Computed values

At the r2SCAN level, Mn2Ni2SiAs (Pmc21, orthorhombic) shows an elastic shear modulus of 61 GPa and a Young's modulus of 159 GPa.

At the r2SCAN level, NASICON lithium titanium phosphate shows an elastic shear modulus of 62 GPa and a Young's modulus of 154 GPa.

According to r2SCAN, BaBe(BF4)F3 (P21, monoclinic) has an elastic shear modulus of 19 GPa and a Young's modulus of 48 GPa.

According to r²SCAN+D4, CuCrF8 (I4/m, tetragonal) has an elastic shear modulus of 13 GPa and a Young's modulus of 31 GPa.

At the r2SCAN level, Pd4Te (Fdd2, orthorhombic) shows an elastic shear modulus of 21 GPa and a Young's modulus of 59 GPa.

According to r2SCAN, CuCdO2 (I41/a, tetragonal) has an elastic shear modulus of 46 GPa and a Young's modulus of 124 GPa.

According to r2SCAN, NiAs-type CuSn has an elastic shear modulus of 41.8 GPa and a Young's modulus of 109 GPa.

At the r2SCAN level, aluminum orthoborate (Pna21, orthorhombic) shows an elastic shear modulus of 136 GPa and a Young's modulus of 320 GPa.

At the r²SCAN+U level, La13Ti10OsO42 (R3) shows an elastic shear modulus of 80 GPa and a Young's modulus of 207 GPa.

At the r2SCAN level, MnRhTe (F-43m) shows an elastic shear modulus of 29 GPa and a Young's modulus of 81 GPa.

According to r2SCAN, Lu2ZnS4 (Fd-3m, cubic) has an elastic shear modulus of 35 GPa and a Young's modulus of 92 GPa.

At the r2SCAN level, KBaBi2CrTc3O12 (R3, rhombohedral) shows an elastic shear modulus of 77 GPa and a Young's modulus of 194 GPa.

According to r²SCAN+U, Ca3Cr2O7 (Cmc21, orthorhombic) has an elastic shear modulus of 82 GPa and a Young's modulus of 211 GPa.

According to r2SCAN, Pd7In5 (P2/m, monoclinic) has an elastic shear modulus of 31 GPa and a Young's modulus of 85 GPa.

At the r2SCAN level, Mn2FeIr (P4/mmm, tetragonal) shows an elastic shear modulus of 88 GPa and a Young's modulus of 223 GPa.

At the r2SCAN level, CaMnZnP2 (P2/m, monoclinic) shows an elastic shear modulus of 49 GPa and a Young's modulus of 120 GPa.

According to r²SCAN+U, AgMn3F8 (P-1, triclinic) has an elastic shear modulus of 31 GPa and a Young's modulus of 82 GPa.

According to r2SCAN, cadmium cyanamide (R-3m, rhombohedral) has an elastic shear modulus of 24 GPa and a Young's modulus of 65 GPa.

According to r2SCAN, FePd2Cu (P4/mmm, tetragonal) has an elastic shear modulus of 64 GPa and a Young's modulus of 170 GPa.

At the r2SCAN level, Hf2Fe2Be15 (R-3m, rhombohedral) shows an elastic shear modulus of 129 GPa and a Young's modulus of 294 GPa.

At the r²SCAN+rVV10 level, KTlBr4 (Pnna, orthorhombic) shows an elastic shear modulus of 6 GPa and a Young's modulus of 15 GPa.

According to r²SCAN+rVV10, chromium silicon telluride (R-3, rhombohedral) has an elastic shear modulus of 19 GPa and a Young's modulus of 48 GPa.

At the r²SCAN+U level, nickel pyrophosphate (Cc, monoclinic) shows an elastic shear modulus of 53 GPa and a Young's modulus of 140 GPa.

According to PBEsol, Ti3Mo18Re6Se32 (R3, rhombohedral) has an elastic shear modulus of 31 GPa and a Young's modulus of 77 GPa.